r2SCAN run on Mn₃Ta₂Ge (P6₃/mmc) finished: bulk modulus = 180 GPa
r2SCAN run on Ba2Sb2Te5 (P212121), (011) surface (remark: perhaps lowered by a distortion) finished: surface energy per unit area = 0.30 J m⁻²